Calculated properties

| compound | symmetry | case | method | result |
|---|---|---|---|---|
| Zr2Ti3N5 | C2/m | - | PET-OMAD-S (machine-learned potential) | cell volume per atom 10 A^3/atom |
| trigonal W₃SnSSe₇ | P3m1 | -0.8% equibiaxial strain in (0001) | PBE+D3(BJ) | lattice constant a 3.276 Å; lattice constant c 26.22 Å; mass density 8.554 g/cc; mean nearest-neighbor separation 2.582 Å; minimum first-shell distance around Sn 2.795 Å; largest Sn–ligand distance in the first coordination shell 2.800 Å |